DFT results

Crystal, Case, Functional, Remark, Result
"clean Si(001)-2×1 with one Ga atom at the nearest top-layer site of the same type, not bonded to the site", "reaction SiH2Cl2(g) → SiHCl2* + H* (dissociative adsorption) at the two atoms of one dimer (bare Si and bare Si), 2.36 nm² cell", rev-vdW-DF2//r2SCAN+rVV10, not checked against measurements, "E_ads of the unreacted molecule (negative = bound) -0.56 eV; reaction energy ΔE, separated reactants → product -2.19 eV"
HfF₄(100) with one added HfF₄ unit, "ligand transfer F* + Al(CH3)3 → CH3* + AlF(CH3)2, which hands CH3 to the added Hf atom (originally bonded to 6 F), 1.52 nm² cell", HSE06-D3(BJ)//r2SCAN+rVV10, not checked against measurements, "adsorption energy E_ads prior to reaction, with negative values for exothermic adsorption -1.44 eV; E_rxn, isolated reactants to isolated products 0.17 eV; energy of the adsorbed product state with respect to the separated reactants -1.83 eV; desorption energy of the volatile product 2.01 eV"
"Cl-terminated Si(100)-(2×1), one Cl per dimer atom", "etch step (*Si)2(*SiCl)Si• + CH3Cl(g) → (*Si)2(*SiCl)SiCl + CH3(g) (the dangling bond taking Cl from CH3Cl), 1.18 nm² cell", rev-vdW-DF2//r2SCAN+rVV10, not checked against measurements, "adsorption energy E_ads prior to reaction, with negative values for exothermic adsorption -0.28 eV; E_rxn, isolated reactants to isolated products -0.32 eV; energy of the adsorbed product state with respect to the separated reactants -0.43 eV; desorption energy of the volatile product 0.11 eV"
"H-passivated GaN(0001), except at the reaction site", "reaction GaCl(g) + NH2* → NH(GaHCl)* (insertion in a surface bond) at a surface Ga atom, H on three top atoms in four, a neighbouring Ga bears H, 1.05 nm² cell", HSE06-D3(BJ)//r2SCAN+rVV10, not checked against measurements; the surface rearranged as it relaxed, "E_ads of the unreacted molecule (negative = bound) -2.22 eV; reaction energy ΔE, separated reactants → product -0.97 eV"
"NH₂/NH-terminated β-Si₃N₄(0001) (6.0 NH₂ nm⁻², 6.0 NH nm⁻²)", "reaction Hf-N-H* + WF6 → Hf-N-WF5* + HF (next cycle's ligand exchange; following N-H* + HfCl4 → N-HfCl3* + HCl and then N-HfCl3* + NH3 → N-HfCl2(NH2)* + HCl and then N-HfCl2(NH2)* + NH3 → N-HfCl(NH2)2* + HCl and then N-HfCl(NH2)2* + NH3 → N-Hf(NH2)3* + HCl; the grafted Hf is bonded to one N and two NH2 of the surface), 1.50 nm² cell", r2SCAN+rVV10, not checked against measurements, E_ads of the unreacted molecule (negative = bound) -1.86 eV
clean germanium (001) surface with a 2×1 reconstruction, "reaction NH3(g) → NH2* + H* (dissociative adsorption) at neighbouring atoms of two dimers in one row (bare Ge and bare Ge), 2.56 nm² cell", RPBE//r2SCAN+rVV10, not checked against measurements, "E_ads of the unreacted molecule (negative = bound) -0.65 eV; reaction energy ΔE, separated reactants → product -0.14 eV"
"hydroxylated wurtzite ZnO(0001), with 5.6 bridging OH per nm²", "reaction O-H* + Sn(OMe)4 → O-Sn(OMe)3* + MeOH (first ligand exchange), 1.08 nm² cell", r2SCAN+rVV10, not checked against measurements; other bonds change too; the polar slab has an unscreened field, E_ads of the unreacted molecule (negative = bound) -3.35 eV
am-HfO₂ with 6.7 F per nm² of surface, "ligand transfer F* + Al(C2H5)3 → C2H5* + AlF(C2H5)2, which hands C2H5 to a top Hf atom (originally bonded to 5 F and 1 O), 1.19 nm² cell", r2SCAN+rVV10, "not checked against measurements; one patch of a glass that a learned potential made; the surface is metastable, as it has a lower form", "adsorption energy E_ads prior to reaction, with negative values for exothermic adsorption -1.64 eV; E_rxn, isolated reactants to isolated products 0.12 eV; energy of the adsorbed product state with respect to the separated reactants -1.83 eV; desorption energy of the volatile product 1.94 eV"
bare (1̄11) surface of monoclinic ZrO₂, "reaction MoO2Cl2 → MoO2Cl* + Cl* (dissociative adsorption), 1.33 nm² cell", r2SCAN+rVV10, not checked against measurements, "E_ads of the unreacted molecule (negative = bound) -2.96 eV; reaction energy ΔE, separated reactants → product -3.01 eV; energy of the product at the best site found, relative to the separated reactants -3.20 eV"
bare Ag(111) facet, "reaction SiMe3(NMe2) → SiMe3* + NMe2* (dissociative adsorption), 1.15 nm² cell", r2SCAN+rVV10, not checked against measurements, "E_ads of the unreacted molecule (negative = bound) -0.87 eV; reaction energy ΔE, separated reactants → product 0.58 eV"
"stepped (0001) surface of 4H-SiC (bilayer step height), all other surface sites capped by H", "reaction BH3(g) → BH2* + H* (dissociative adsorption; BH2 goes to the C atom and H to the Si atom) at an atom of a step's edge and a top atom bonded to it (bare C and bare Si), 2.62 nm² cell", ωB97M-V//r2SCAN+rVV10, not checked against measurements; the adsorbed state is at another site, E_ads of the unreacted molecule (negative = bound) -1.00 eV
"α-cristobalite SiO₂(101), θ(F) = 4.9 nm⁻²", "etch step (*O)SiF3 + H(g) → *O• + SiHF3(g) (H• breaking the last Si-O back bond, from the Si side; once the site has reacted with 2 HF), 1.63 nm² cell", r2SCAN+rVV10, not checked against measurements, "adsorption energy E_ads prior to reaction, with negative values for exothermic adsorption -0.04 eV; E_rxn, isolated reactants to isolated products 2.00 eV; energy of the adsorbed product state with respect to the separated reactants 1.57 eV; desorption energy of the volatile product 0.43 eV"
Si₀.₅Ge₀.₅(100) with coadsorbed OH (on every dimer Si) and H (on every dimer Ge) in an alternating-side pattern along the row, "etch step (*Ge)2(*GeH)Si(OH) + HBr(g) → (*Ge)2(*GeH)SiBr + H2O(g) (HBr replacing OH), at the Si that starts bonded to O at 1.66, Ge at 2.39, Ge at 2.39 and Ge at 2.46 Å, whose 1.66 Å bond breaks, 1.22 nm² cell", RPBE//r2SCAN+rVV10, not checked against measurements; one random arrangement of the alloy, adsorption energy ΔE_ads of the unreacted species (more negative = more strongly bound) -0.09 eV; E(separated products) − E(separated reactants) -0.28 eV; energy change on forming the adsorbed products from the separated reactants -0.22 eV; desorption energy E_des of the volatile product -0.06 eV
"InP(100)-(2×2), ending in P dimers with one H each", "etch step *PH + HBr(g) → Br (on 2 In) + *PH-H (HBr splitting its H-Br bond), 1.39 nm² cell", ωB97M-V//r2SCAN+rVV10, not checked against measurements, "adsorption energy E_ads prior to reaction, with negative values for exothermic adsorption -0.33 eV; ΔE_rxn (separated reactants → product) -1.28 eV"
"hydroxylated α-Al2O3(0001), with 15.3 bridging OH per nm²", "reaction O-H* + BCl3 → O-BCl2* + HCl (first ligand exchange), 1.37 nm² cell", rev-vdW-DF2//r2SCAN+rVV10, not checked against measurements, E_ads of the unreacted molecule (negative = bound) -1.40 eV
bare Ru(0001) facet, "reaction N2H4 → NHNH2* + H* (dissociative adsorption), 1.01 nm² cell", r2SCAN+rVV10, not checked against measurements, "E_ads of the unreacted molecule (negative = bound) -1.90 eV; reaction energy ΔE, separated reactants → product -2.69 eV"
SnF₄(001) surface, "ligand transfer F* + SiHCl(CH3)2 → Cl* + SiHF(CH3)2, which hands Cl to a top Sn atom (originally bonded to 6 F), 1.65 nm² cell", rev-vdW-DF2//r2SCAN+rVV10, not checked against measurements, "adsorption energy E_ads prior to reaction, with negative values for exothermic adsorption -0.62 eV; E_rxn, isolated reactants to isolated products -0.69 eV; energy of the adsorbed product state with respect to the separated reactants -1.10 eV; desorption energy of the volatile product 0.40 eV"
"H/Si(001)-(2×1), H-covered everywhere but the reaction site", "reaction SiH2Cl2(g) → SiH2Cl* + Cl* (dissociative adsorption; SiH2Cl goes to the P atom and Cl to the Si atom) at the two atoms of one dimer (bare Si and bare P), 2.36 nm² cell", rev-vdW-DF2//r2SCAN+rVV10, not checked against measurements, "E_ads of the unreacted molecule (negative = bound) -0.35 eV; reaction energy ΔE, separated reactants → product -0.71 eV"
bare rutile SnO2(110), "reaction SiMe3(NMe2) → SiMe3* + NMe2* (dissociative adsorption), 1.29 nm² cell", RPBE//r2SCAN+rVV10, not checked against measurements; sensitive to the slab's thickness, E_ads of the unreacted molecule (negative = bound) 0.33 eV
H-covered GaP(001)-2×2, "reaction PH3(g) + H* → PH2* + H2(g) (exchange with a surface group; the molecule's H atom bonds to the surface group's H atom, and the rest of the molecule stays on the surface) at a surface P atom, one H on each dimer, 1.18 nm² cell", ωB97M-V//r2SCAN+rVV10, not checked against measurements, "E_ads of the unreacted molecule (negative = bound) -0.38 eV; energy of reaction between isolated reactants and isolated products 0.52 eV; pre-desorption reaction energy, from separated reactants to adsorbed products 0.46 eV; desorption energy of the gas-phase product 0.06 eV"
unpassivated NiO(100) surface, "ligand transfer O* + Hhfac → O-H* + hfac*, which hands hfac to a top Ni atom (originally bonded to 5 O), 1.38 nm² cell", HSE06-D3(BJ)//r2SCAN+rVV10, not checked against measurements, "adsorption energy E_ads prior to reaction, with negative values for exothermic adsorption -0.77 eV; ΔE_rxn (separated reactants → product) -1.66 eV"
clean AlN(000-1)-2×2 with Al adatoms, "reaction Ga(CH3)3(g) → Ga(CH3)2* + CH3* (dissociative adsorption; Ga(CH3)2 goes to the N rest atom and CH3 to the Al adatom) at an adatom and the nearest rest atom (bare Al and bare N), 1.00 nm² cell", rev-vdW-DF2//r2SCAN+rVV10, not checked against measurements, "E_ads of the unreacted molecule (negative = bound) -2.49 eV; reaction energy ΔE, separated reactants → product -3.18 eV"
OH-covered a-InGaZnO₄ with 6.9 OH nm⁻², "reaction O-SiH2I* + H2O → O-SiH2(OH)* + HI (co-reactant's ligand exchange; following O-H* + SiH2I2 → O-SiH2I* + HI; the grafted Si is bonded to one O of the surface), 1.16 nm² cell", ωB97M-V//r2SCAN+rVV10, not checked against measurements; one patch of a glass that a learned potential made, "E_ads of the unreacted molecule (negative = bound) -0.92 eV; energy of reaction between isolated reactants and isolated products 0.00 eV; E(separated products, best site found) − E(separated reactants) -0.34 eV; pre-desorption reaction energy, from separated reactants to adsorbed products -0.54 eV; desorption energy of the gas-phase product 0.54 eV"